DFT results

Within HSE06 hybrid DFT, the orthorhombic lithium thioindate (100) surface (10.3 Å film) is found to have a mean NN distance of 2.379 Å, a film thickness t from the outermost nuclear positions of 8.501 Å and a minimum distance between any two atoms of 2.296 Å.
the ZnMg2N2 (110) surface (I4/mmm, #139) (8.8 Å film) was studied in DFT-LDA (remark: doubtful: the cell isn't fully relaxed), where its specific surface energy equals 0.84 J m⁻².
In2AgAsSe2 (I-4m2, #119) was studied in r2SCAN+D3(BJ)-ATM (remark: doubtful: the gap is so narrow that the bands may be crossed or inverted), where its calculated E_g (direct) equals 0.083 eV.
Ba2SrAlO (P4/mmm) was studied in HSE06 hybrid DFT (remark: doubtful: the cell and its end members may not have kept one structure), where its mixing energy relative to Ba3AlO and Sr3AlO in the Pm-3m structure equals 2.900 meV per atom.
the PbCa2Br6 (10-11) surface (P-31m, #162) (9.0 Å film) was studied in PBEsol+D3 (remark: doubtful: it includes the strain energy of another functional's geometry), where its specific surface energy equals 0.27 J m⁻².
The (100) surface of BaAl2Sn2 (P4/nmm) (5.1 Å film) was studied in GGA-PBEsol, where its electron work function equals 3.82 eV.
Within r2SCAN meta-GGA, the In2Ag2MgSr (10-10) surface (P-3m1, #164) (12.3 Å film) is found to have a specific surface energy of 0.94 J m⁻².
The (100) surface of Sr2HfS4 (Pbam) (10.9 Å film) was studied in optPBE-vdW (remark: doubtful: it includes the strain energy of another functional's geometry), where its specific surface energy equals 0.97 J m⁻².
Within HSE06 hybrid DFT, a neutral vacant Sn site (next to 4 S and 2 Se) in a sheet of SnSSe (24-atom cell) is found to have an electron affinity of 4.99 eV.
Within GGA-PBEsol, the CdNa2GeO4 (100) surface (I-4, #82) (12.8 Å film) is found to have a mean NN distance of 1.938 Å, a film thickness t from the outermost nuclear positions of 12.00 Å and a minimum distance between any two atoms of 1.718 Å.
A neutral In-on-Ga antisite defect (site 1 of 2) in Ga4Cu3InO8 (Pmm2, #25) (32-atom cell, from the pure elements) was studied in HSE06 hybrid DFT (remark: doubtful: it includes the strain energy of another functional's geometry), where its E_form equals 1.66 eV.
Within BEEF-vdW, Fe on the Si site in CuSiO3 (copper metasilicate) (Pmma, #51) (1 in 6) (remark: not the ground state) is found to have a total magnetization of the cell of 4 μ_B and a maximum local spin moment of 3.445 μ_B.
Within r2SCAN+rVV10, a nanosheet of ordered HfS1.6Se0.4 (C2/m, #12) (2 layers) is found to have a calculated E_g (direct) of 1.387 eV.
Within r2SCAN meta-GGA, Y2CaO2 (I4/mmm, #139) is found to have an electronic DOS in a window of about ±0.2 eV centered on the Fermi energy of 0.520 states/eV per atom.
Within SOGGA, Cu5Zr3 (P4/mmm, #123) is found to have an electronic DOS in a window of about ±0.4 eV centered on the Fermi energy of 0.657 states/eV per atom.
Within HSE06 hybrid DFT, Sb on the As site in Rh6SrGeAs3 (P-6m2, #187) (1 in 9) is found to have a substitution energy E_sub of 0.42 eV.